At the r2SCAN+rVV10 level, the reaction Si-C + HBr → Si-Br + H-C of one molecule with one Si-C bond in a-SiCN:H (39 at.% H, Si36N22C28H54) (attack at the Si of one SiN2C2 unit, 1.92 Å bond picked for low saddle-point energy, leaving C attached to 1 H and 3 Si at 93°, 102° and 146° to this bond) (remark: this method missed its lab check on reaction energies; the glass is a bond-switching model) shows a ΔG of reaction at 25 °C, 1 bar per gas of -0.36 eV, a ΔG of reaction at 400 °C, 1 bar per gas of 0.25 eV and a ΔG of reaction at 900 °C, 1 bar per gas of 1.03 eV.
According to r2SCAN+rVV10, the reaction Si-N + NH3 → Si-NH2 + H-N of one molecule with one Si-N bond in amorphous-phase Si2N2O (one representative 1.69 Å bond, attacked Si coordinated by 1 O and 3 N, leaving N by 3 Si at 90° and 156° to that bond) (remark: this method missed its lab check on reaction energies; a learned potential made the glass; other bonds change too; the attacked bond doesn't fully break) has a ΔG of reaction at 25 °C, 1 bar per gas of 2.18 eV, a ΔG of reaction at 400 °C, 1 bar per gas of 2.85 eV and a ΔG of reaction at 900 °C, 1 bar per gas of 3.72 eV.
At the r2SCAN+rVV10 level, the reaction B-C + H2 → B-H + H-C of one molecule with one B-C bond in amorphous SiBCN with 8% H (modelled as Si28B24N54C8H10) (at one 1.72 Å bond picked for a low transition state, with the attacked B bonded to 1 N and 2 C, and the leaving C to 4 B at angles of 87°, 109° and 119° to the bond) (remark: this method missed its lab check on reaction energies; the glass is a bond-switching model; this glass's gap and easiest reactions may be those of defects) shows a ΔG of reaction at 25 °C, 1 bar per gas of -0.37 eV, a ΔG of reaction at 400 °C, 1 bar per gas of 0.13 eV and a ΔG of reaction at 900 °C, 1 bar per gas of 0.82 eV.
According to r2SCAN+rVV10, the reaction Si-C + NH3 → Si-NH2 + H-C of one molecule with one Si-C bond in organosilicate glass (SiCOH) with 25% of its bridges as Si-CH2-Si (Si32C16O48H32 model) (a single typical 1.87 Å bond between the attacked Si (bound to 2 O, 2 C) and the leaving C (bound to 2 H, 2 Si, angles to the bond 108°, 108°, 120°)) (remark: this method missed its lab check on reaction energies; the glass is a bond-switching model) has a ΔG of reaction at 25 °C, 1 bar per gas of 0.88 eV, a ΔG of reaction at 400 °C, 1 bar per gas of 1.45 eV and a ΔG of reaction at 900 °C, 1 bar per gas of 2.16 eV.
At the r2SCAN+rVV10 level, the reaction Si-O + H2O → Si-OH + H-O of one molecule with one Si-O bond in amorphous-phase Si4O5N2 (site selected for a low-energy activated complex, Si–O distance 1.65 Å, first shell of 2 O and 2 N for the attacked Si and 2 Si for the leaving O, Si–O–Si = 91°) (remark: this method missed its lab check on reaction energies; a learned potential made the glass) shows a ΔG of reaction at 25 °C, 1 bar per gas of -0.65 eV, a ΔG of reaction at 400 °C, 1 bar per gas of -0.02 eV and a ΔG of reaction at 900 °C, 1 bar per gas of 0.76 eV.
According to r2SCAN+rVV10, the reaction Hf-O + H2O → Hf-OH + H-O of one molecule with one Hf-O bond in amorphous-phase HfO2 (attack at the Hf of one HfO6 unit, on a typical 2.21 Å bond whose leaving O is shared by 4 Hf at 92°, 97° and 121° to it) (remark: this method missed its lab check on reaction energies; a learned potential made the glass; other bonds change too; the search is unsure in glasses with a metal) has a ΔG of reaction at 25 °C, 1 bar per gas of 1.60 eV, a ΔG of reaction at 400 °C, 1 bar per gas of 2.29 eV and a ΔG of reaction at 900 °C, 1 bar per gas of 3.18 eV.
At the r2SCAN+rVV10 level, the reaction Al-O + HF → Al-F + H-O of one molecule with one Al-O bond in amorphous-phase HfAl2O5 (at a typical 1.82 Å bond making Al–O–Al angles of 98° and 132°, target Al bonded to 5 O, leaving O to 3 Al) (remark: this method missed its lab check on reaction energies; a learned potential made the glass; other bonds change too; the search is unsure in glasses with a metal; the molecule splits at another bond first; the attacked bond doesn't fully break) shows a ΔG of reaction at 25 °C, 1 bar per gas of 0.20 eV, a ΔG of reaction at 400 °C, 1 bar per gas of 0.81 eV and a ΔG of reaction at 900 °C, 1 bar per gas of 1.61 eV.
At the r2SCAN+rVV10 level, the reaction Si-O + H2 → Si-H + H-O of one molecule with one Si-O bond in amorphous-phase SiO2 (single typical site: bond length 1.63 Å, Si under attack with 4 O neighbors, departing O with 2 Si neighbors and a bond angle of 128°) (remark: this method missed its lab check on reaction energies; a learned potential made the glass) shows a ΔG of reaction at 25 °C, 1 bar per gas of 2.17 eV, a ΔG of reaction at 400 °C, 1 bar per gas of 2.65 eV and a ΔG of reaction at 900 °C, 1 bar per gas of 3.29 eV.
At the r2SCAN+rVV10 level, the reaction B-N + H2 → B-H + H-N of one molecule with one B-N bond in trigonally bonded (sp²) a-BN (at a typical 1.45 Å bond making B–N–B angles of 116° and 130°, target B bonded to 3 N, leaving N to 3 B) (remark: this method missed its lab check on reaction energies; the glass is a bond-switching model; the attacked bond doesn't fully break) shows a ΔG of reaction at 25 °C, 1 bar per gas of 0.76 eV, a ΔG of reaction at 400 °C, 1 bar per gas of 1.28 eV and a ΔG of reaction at 900 °C, 1 bar per gas of 1.98 eV.
According to r2SCAN+rVV10, the reaction Si-C + H2 → Si-H + H-C of one molecule with one Si-C bond in hydrogenated amorphous silicon carbide (SiC:H) with 42% H (modelled as Si40C44H60) (at one 2.1 Å bond picked for a low product, with the attacked Si bonded to 4 C, and the leaving C to 4 Si at angles of 98°, 109° and 128° to the bond) (remark: this method missed its lab check on reaction energies; the glass is a bond-switching model) has a ΔG of reaction at 25 °C, 1 bar per gas of -0.23 eV, a ΔG of reaction at 400 °C, 1 bar per gas of 0.30 eV and a ΔG of reaction at 900 °C, 1 bar per gas of 1.01 eV.
At the r2SCAN+rVV10 level, the reaction Si-OH + H2O → Si-OH + H2O of one molecule with one Si-OH bond in a-SiO2 (1 OH per 6 Si, Si36O75H6 supercell) (at one 1.62 Å bond selected for a low transition-state energy, attacked Si coordinated by 4 O, leaving O by 1 H and 1 Si, Si–O–H angle 114°) (remark: this method missed its lab check on reaction energies; the glass is a bond-switching model; an exchange, so it measures only a rearrangement of the glass) shows a Gibbs free energy of reaction at 25 °C with the byproduct released to the gas phase and each gas at 1 bar of -0.07 eV, a Gibbs free energy of reaction at 400 °C with the byproduct released to the gas phase and each gas at 1 bar of -0.09 eV and a Gibbs free energy of reaction at 900 °C with the byproduct released to the gas phase and each gas at 1 bar of -0.11 eV.
At the r2SCAN+rVV10 level, the reaction Si-O + HF → Si-F + H-O of one molecule with one Si-O bond in organosilicate glass (SiCOH) with one methyl group to each Si (modelled as Si22C22O33H66) (at one 1.62 Å bond picked as typical, with the attacked Si bonded to 3 O and 1 C, and the leaving O to 2 Si at an angle of 150° to the bond) (remark: this method missed its lab check on reaction energies; the glass is a bond-switching model) shows a ΔG of reaction at 25 °C, 1 bar per gas of -0.02 eV, a ΔG of reaction at 400 °C, 1 bar per gas of 0.54 eV and a ΔG of reaction at 900 °C, 1 bar per gas of 1.25 eV.
At the r2SCAN+rVV10 level, the reaction Hf-N + H2O → Hf-OH + H-N of one molecule with one Hf-N bond in amorphous-phase Hf2Si2O5N2 (at one 2.17 Å bond picked as typical, with the attacked Hf bonded to 3 N and 5 O, and the leaving N to 1 Si and 3 Hf at angles of 90°, 109° and 125° to the bond) (remark: this method missed its lab check on reaction energies; a learned potential made the glass; other bonds change too; the search is unsure in glasses with a metal; the attacked bond doesn't fully break) shows a ΔG of reaction at 25 °C, 1 bar per gas of 0.86 eV, a ΔG of reaction at 400 °C, 1 bar per gas of 1.52 eV and a ΔG of reaction at 900 °C, 1 bar per gas of 2.36 eV.
At the r2SCAN+rVV10 level, the reaction Si-N + H2 → Si-H + H-N of one molecule with one Si-N bond in Si-rich a-SiN:H with 13 at.% H (Si52N56H16 model) (single site chosen for low TS energy: bond length 1.79 Å, attacked Si bound to 2 N and 2 Si, leaving N bound to 3 Si, Si–N–Si angles of 112° and 115° to the reacting bond) (remark: this method missed its lab check on reaction energies; the glass is a bond-switching model; the attacked bond doesn't fully break) shows a ΔG of reaction at 25 °C, 1 bar per gas of 1.22 eV, a ΔG of reaction at 400 °C, 1 bar per gas of 1.73 eV and a ΔG of reaction at 900 °C, 1 bar per gas of 2.41 eV.
At the r2SCAN+rVV10 level, the reaction Si-O + HF → Si-F + H-O of one molecule with one Si-O bond in amorphous SiO_x network with stoichiometry x = 1.75 (represented by Si40O70) (attack at the Si of one SiO4 unit, 1.63 Å bond picked for low final-state energy, leaving O shared by 2 Si with a bridging angle of 139°) (remark: this method missed its lab check on reaction energies; the glass is a bond-switching model) shows a ΔG of reaction at 25 °C, 1 bar per gas of -0.53 eV, a ΔG of reaction at 400 °C, 1 bar per gas of 0.01 eV and a ΔG of reaction at 900 °C, 1 bar per gas of 0.69 eV.
According to r2SCAN+rVV10, the reaction Si-H + H2O → Si-OH + H2 of one molecule with one Si-H bond in a-SiCN:H (21 at.% H, Si46N32C26H28) (Si–H 1.49 Å, one bond taken as typical, target Si bearing 1 H, 1 N and 2 C, outgoing H linked to 1 Si) (remark: this method missed its lab check on reaction energies; the glass is a bond-switching model; other bonds change too; this glass's gap and easiest reactions may be those of defects) has a Gibbs free energy of reaction at 25 °C with the byproduct released to the gas phase and each gas at 1 bar of -0.96 eV, a Gibbs free energy of reaction at 400 °C with the byproduct released to the gas phase and each gas at 1 bar of -0.84 eV and a Gibbs free energy of reaction at 900 °C with the byproduct released to the gas phase and each gas at 1 bar of -0.74 eV.
At the r2SCAN+rVV10 level, the reaction Si-O + H2O → Si-OH + H-O of one molecule with one Si-O bond in Si30C10O55H30 model of organosilicate glass (SiCOH) with a methyl-to-silicon ratio of 1:3 (single typical site: bond length 1.6 Å, Si under attack with 4 O neighbors, departing O with 2 Si neighbors and a bond angle of 164°) (remark: this method missed its lab check on reaction energies; the glass is a bond-switching model) shows a ΔG of reaction at 25 °C, 1 bar per gas of 0.94 eV, a ΔG of reaction at 400 °C, 1 bar per gas of 1.56 eV and a ΔG of reaction at 900 °C, 1 bar per gas of 2.35 eV.
According to r2SCAN+rVV10, the reaction Si-CH3 + H2 → Si-H + CH4 of one molecule with one Si-CH3 bond in methyl-terminated OSG (SiCOH) with Me/Si ≈ 0.67 (Si27C18O45H54 cell) (a single typical 1.83 Å bond between the attacked Si (bound to 3 O, 1 C) and the leaving C (bound to 3 H, 1 Si, angles to the bond 109°, 110°, 113°)) (remark: this method missed its lab check on reaction energies; the glass is a bond-switching model) has a Gibbs free energy of reaction at 25 °C with the byproduct released to the gas phase and each gas at 1 bar of 0.09 eV, a Gibbs free energy of reaction at 400 °C with the byproduct released to the gas phase and each gas at 1 bar of 0.08 eV and a Gibbs free energy of reaction at 900 °C with the byproduct released to the gas phase and each gas at 1 bar of 0.13 eV.
At the r2SCAN+rVV10 level, the reaction Si-O + HBr → Si-Br + H-O of one molecule with one Si-O bond in Si32P4O74 model of phosphosilicate glass with one phosphorus atom per eight silicon atoms (single typical site: bond length 1.61 Å, Si under attack with 4 O neighbors, departing O with 2 Si neighbors and a bond angle of 162°) (remark: this method missed its lab check on reaction energies; the glass is a bond-switching model; the attacked bond doesn't fully break) shows a ΔG of reaction at 25 °C, 1 bar per gas of 1.88 eV, a ΔG of reaction at 400 °C, 1 bar per gas of 2.46 eV and a ΔG of reaction at 900 °C, 1 bar per gas of 3.20 eV.
According to r2SCAN+rVV10, the reaction Si-O + H2O → Si-OH + H-O of one molecule with one Si-O bond in borosilicate glass with four B to 15 Si (modelled as Si30B8O72) (at one 1.63 Å bond picked for a low transition state and for a low product, with the attacked Si bonded to 4 O, and the leaving O to 1 B and 1 Si at an angle of 137° to the bond) (remark: this method missed its lab check on reaction energies; the glass is a bond-switching model) has a ΔG of reaction at 25 °C, 1 bar per gas of -0.25 eV, a ΔG of reaction at 400 °C, 1 bar per gas of 0.38 eV and a ΔG of reaction at 900 °C, 1 bar per gas of 1.18 eV.
According to r2SCAN+rVV10, the reaction Si-O + H2O → Si-OH + H-O of one molecule with one Si-O bond in amorphous-phase ZrSiO4 (at one 1.67 Å bond chosen for a low-energy saddle point, where the Si under attack has 4 O neighbours and the leaving O has 1 Si and 2 Zr, its other bonds lying at 98° and 105° to this one) (remark: this method missed its lab check on reaction energies; a learned potential made the glass; the search is unsure in glasses with a metal) has a ΔG of reaction at 25 °C, 1 bar per gas of -0.06 eV, a ΔG of reaction at 400 °C, 1 bar per gas of 0.56 eV and a ΔG of reaction at 900 °C, 1 bar per gas of 1.35 eV.
At the r2SCAN+rVV10 level, the reaction Ti-O + H2O → Ti-OH + H-O of one molecule with one Ti-O bond in amorphous-phase TiO2 (single typical site: bond length 1.77 Å, Ti under attack with 6 O neighbors, departing O with 2 Ti neighbors and a bond angle of 155°) (remark: this method missed its lab check on reaction energies; a learned potential made the glass; other bonds change too; the search is unsure in glasses with a metal; the attacked bond doesn't fully break) shows a ΔG of reaction at 25 °C, 1 bar per gas of 1.00 eV, a ΔG of reaction at 400 °C, 1 bar per gas of 1.66 eV and a ΔG of reaction at 900 °C, 1 bar per gas of 2.49 eV.
At the r2SCAN+rVV10 level, the reaction Si-C + HF → Si-F + H-C of one molecule with one Si-C bond in SiOCN glass (H atomic fraction 11%, model stoichiometry Si40O40N18C10H14) (at one 1.84 Å bond picked for a low transition state, with the attacked Si bonded to 2 O, 1 N and 1 C, and the leaving C to 4 Si at angles of 96°, 103° and 119° to the bond) (remark: this method missed its lab check on reaction energies; the glass is a bond-switching model) shows a ΔG of reaction at 25 °C, 1 bar per gas of -0.83 eV, a ΔG of reaction at 400 °C, 1 bar per gas of -0.24 eV and a ΔG of reaction at 900 °C, 1 bar per gas of 0.54 eV.
According to r2SCAN+rVV10, the reaction B-O + NH3 → B-NH2 + H-O of one molecule with one B-O bond in BPSG with an atomic ratio B:P:Si = 3:2:14 (modeled as Si28B6P4O75) (one 1.36 Å bond screened for low product energy, nearest neighbours 3 O for the attacked B and 1 B plus 1 Si for the leaving O, whose bond angle is 149°) (remark: this method missed its lab check on reaction energies; the glass is a bond-switching model; other bonds change too) has a ΔG of reaction at 25 °C, 1 bar per gas of -0.23 eV, a ΔG of reaction at 400 °C, 1 bar per gas of 0.34 eV and a ΔG of reaction at 900 °C, 1 bar per gas of 1.05 eV.
According to r2SCAN+rVV10, the reaction Si-Si + H2 → Si-H + H-Si of one molecule with one Si-Si bond in a-Si:H (10% H, H12Si108 cell) (one 2.34 Å Si–Si′ bond selected for low TS energy, attacked Si with 4 Si nearest neighbors, leaving Si′ with 4, ∠Si–Si′–Si = 93°, 104°, 139° from this bond) (remark: this method missed its lab check on reaction energies; a learned potential made the glass; some cells of the glass have a lower form) has a ΔG of reaction at 25 °C, 1 bar per gas of 0.64 eV, a ΔG of reaction at 400 °C, 1 bar per gas of 1.13 eV and a ΔG of reaction at 900 °C, 1 bar per gas of 1.77 eV.
According to r2SCAN+rVV10, the reaction Ta-O + H2O → Ta-OH + H-O of one molecule with one Ta-O bond in amorphous-phase Ta2O5 (one scissile bond of 2.06 Å selected for a low-lying transition state, with 5 O around the target Ta and 2 Ta around the leaving O, whose other bond is at 139° to it) (remark: this method missed its lab check on reaction energies; a learned potential made the glass; other bonds change too; the search is unsure in glasses with a metal; the attacked bond doesn't fully break) has a ΔG of reaction at 25 °C, 1 bar per gas of -0.05 eV, a ΔG of reaction at 400 °C, 1 bar per gas of 0.59 eV and a ΔG of reaction at 900 °C, 1 bar per gas of 1.39 eV.
At the r2SCAN+rVV10 level, the reaction Y-O + HF → Y-F + H-O of one molecule with one Y-O bond in amorphous-phase Y2O3 (one scissile bond of 3.91 Å picked for a low-energy TS, attacked Y centre bearing 5 O, departing O bearing 3 Y at 81°, 89° and 136° to the scissile bond) (remark: this method missed its lab check on reaction energies; a learned potential made the glass; other bonds change too; the search is unsure in glasses with a metal; the molecule falls apart with no barrier; the attacked bond doesn't fully break; counted from a lower form of the glass) shows a ΔG of reaction at 25 °C, 1 bar per gas of -1.52 eV, a ΔG of reaction at 400 °C, 1 bar per gas of -0.94 eV and a ΔG of reaction at 900 °C, 1 bar per gas of -0.19 eV.
At the r2SCAN+rVV10 level, the reaction Zn-O + HF → Zn-F + H-O of one molecule with one Zn-O bond in amorphous-phase InGaZnO4 (one site picked for a low TS, d(Zn–O) = 2.05 Å, CN(attacked Zn) = 4 O, CN(leaving O) = 2 Ga + 2 Zn, angles to the bond at O = 99°, 113°, 126°) (remark: this method missed its lab check on reaction energies; a learned potential made the glass; other bonds change too; the search is unsure in glasses with a metal; the molecule falls apart with no barrier) shows a ΔG of reaction at 25 °C, 1 bar per gas of -0.06 eV, a ΔG of reaction at 400 °C, 1 bar per gas of 0.50 eV and a ΔG of reaction at 900 °C, 1 bar per gas of 1.24 eV.
According to r2SCAN+rVV10, the reaction Ca-O + H2O → Ca-OH + H-O of one molecule with one Ca-O bond in amorphous-phase CaMgSi2O6 (at one 2.56 Å bond picked as typical, with the attacked Ca bonded to 7 O, and the leaving O to 1 Si, 1 Mg and 2 Ca at angles of 92°, 93° and 96° to the bond) (remark: this method missed its lab check on reaction energies; a learned potential made the glass; other bonds change too; the search is unsure in glasses with a metal; the molecule falls apart with no barrier) has a ΔG of reaction at 25 °C, 1 bar per gas of 0.77 eV, a ΔG of reaction at 400 °C, 1 bar per gas of 1.42 eV and a ΔG of reaction at 900 °C, 1 bar per gas of 2.26 eV.
At the r2SCAN+rVV10 level, the reaction Si-F + H2O → Si-OH + HF of one molecule with one Si-F bond in fluorosilicate glass (SiOF) with 7% F (modelled as Si36F8O68) (at one 1.58 Å bond picked as typical, with the attacked Si bonded to F at 1.58, O at 1.60, O at 1.61 and O at 1.61 Å, and the leaving F to 1 Si) (remark: this method missed its lab check on reaction energies; the glass is a bond-switching model) shows a Gibbs free energy of reaction at 25 °C with the byproduct released to the gas phase and each gas at 1 bar of 0.31 eV, a Gibbs free energy of reaction at 400 °C with the byproduct released to the gas phase and each gas at 1 bar of 0.35 eV and a Gibbs free energy of reaction at 900 °C with the byproduct released to the gas phase and each gas at 1 bar of 0.37 eV.
At the r2SCAN+rVV10 level, the reaction Si-O + HF → Si-F + H-O of one molecule with one Si-O bond in amorphous SiOC (9 at.% C, no H, modeled as Si42C10O64) (at one 1.68 Å bond selected for a low product energy, attacked Si coordinated by 3 O and 1 C, leaving O by 2 Si, Si–O–Si angle 125°) (remark: this method missed its lab check on reaction energies; the glass is a bond-switching model) shows a ΔG of reaction at 25 °C, 1 bar per gas of -1.39 eV, a ΔG of reaction at 400 °C, 1 bar per gas of -0.84 eV and a ΔG of reaction at 900 °C, 1 bar per gas of -0.13 eV.
According to r2SCAN+rVV10, the reaction Si-N + H2 → Si-H + H-N of one molecule with one Si-N bond in amorphous-phase Si3N4 (breaking one 1.66 Å bond picked so that both TS and product lie low in energy, where the target Si has 4 bonds to N and the outgoing N has 2 to Si meeting at 113°) (remark: this method missed its lab check on reaction energies; a learned potential made the glass; the attacked bond doesn't fully break) has a ΔG of reaction at 25 °C, 1 bar per gas of 0.19 eV, a ΔG of reaction at 400 °C, 1 bar per gas of 0.68 eV and a ΔG of reaction at 900 °C, 1 bar per gas of 1.34 eV.